PBEsol + spin-orbit coupling + Landauer transport run on Ti at the (114)[1-10] Σ9 STGB of fcc Ir, substituting for Ir, 0.8 solute atoms per nm² (remark: the same calculation in r2SCAN missed its lab check on pure metals' clean boundaries; a lower structure may exist; may not be converged) finished: specific resistance added to the clean boundary's = 0.037 fΩ m², specific resistance = 0.622 fΩ m², mean electron reflection probability = 54.7 %, Landauer conductance per area = 0.8803 ×10¹⁵ S/m²
PBEsol + Landauer transport run on bcc W Σ3(110) twist GB with Si solute, substituting for W, 4.69 solute atoms per nm² (remark: the same calculation in r2SCAN missed its lab check on pure metals' clean boundaries; the functionals differ widely on the added resistance; may not be converged) finished: specific resistance added to the clean boundary's = 0.16 fΩ m², specific resistance = 1.51 fΩ m², mean electron reflection probability = 57.2 %, Landauer conductance per area = 0.3795 ×10¹⁵ S/m²
PBEsol + Landauer transport run on Ni at the Σ3(112)[1-10] symmetric tilt GB in fcc Rh, substituting for Rh, 5.65 solute atoms per nm² (remark: the same calculation in r2SCAN missed its lab check on pure metals' clean boundaries; the functionals differ widely on the added resistance; what a magnetic solute adds depends strongly on the functional; the functionals differ on the solute's moment; may not be converged; its magnetic state is unsure) finished: specific resistance added to the clean boundary's = -0.015 fΩ m², specific resistance = 0.371 fΩ m², mean electron reflection probability = 46.0 %, Landauer conductance per area = 1.241 ×10¹⁵ S/m²